## wurtzite aluminum phosphide (No. 186), (101̄0) slab, 6.7 Å thick film
PBEsol+D3 results
electron affinity χ: 4.07 eV

## magnesium chromite (No. 141), V_Mg⁰, 28-atom simulation cell, with respect to the elemental phases
DFT (PBEsol) results
E_f: 5.03 eV

## IrNiGeSi (No. 25), (110) slab, 6.8 Å thick film
DFT (PBEsol) results
surface energy: 1.18 J m-2

## zinc-blende cadmium oxide, (110) slab, 5.5 Å thick film
DFT (PBEsol) results
electron affinity χ: 4.77 eV

## rock-salt tin antimonide (No. 225)
DFT (PBEsol) results
cell length a: 6.090 Å
experiment: a = 6.13 Å (NaCl type)

## SrBi2O6 (P-31m)
BLYP+D4 results
calculated energy gap: 1.04 eV
experiment: optical gap 2.0 eV (diffuse reflectance)

## WMoTe4 (P-3m1), Bi substituting for Te (site 1 of 4), 1 in 24
rev-vdW-DF2 results
cell length a: 3.533 Å
average bond length at the dopant site (3 nearest neighbors): 2.874 Å
volume change per atom: -0.178 %

## WTiO₄ (No. 119), (100) slab, 5.8 Å thick film
DFT (LDA) results
electron work function: 4.44 eV

## α-titanium nitride iodide (No. 59), Se_I, 1 out of 8
PBE+D3(BJ) results
ΔE_sub: 1.33 eV

## boron nitride, O_N in a sheet, 1 out of 16
DFT (r2SCAN) results
cell length a: 2.503 Å
thickness between the outermost atoms: 0.000 Å
average bond length at the dopant site (3 nearest neighbors): 1.497 Å
relative variation of the area per atom: 0.114 %

## VCrP₂Se₈ (No. 1)
DFT (LDA) results
DOS within ~0.4 eV of EF: 0.357 states/eV per atom
spin polarization around the Fermi energy: 75.03 %
maximum site-projected spin moment: 2.871 μ_B

## 1T-titanium ditelluride (No. 164), V_Te⁰, 27-atom simulation cell
r²SCAN+D3(BJ) results
DOS within ~0.4 eV of EF: 0.580 states/eV per atom

## wurtzite zinc selenide, (101̄0) slab, 14.0 Å thick film
DFT (PBE) results
surface energy: 0.28 J m-2
experiment: ZnSe (F-43m): surface energy 0.6 J/m² ((110) face, fracture energy, fracture experiments)

## InBiBr6, sheet
DFT (PBE) results
remark: doubtful: the cell and its end members may not have kept one structure
enthalpy of mixing from the two-dimensional end members BiBr₃ and InBr₃ of the same structure type: 2.784 meV per atom

## GeCr2SiTe6 (R3), sheet, 1 layer
DFT (LDA) results
net magnetization: 0.60 μ_B/atom

## vanadium (No. 229), (311) slab, 4.1 Å thick film
DFT (PBE) results
electron work function: 3.76 eV
experiment: V (Im-3m): work function 4.12 eV (thermionic)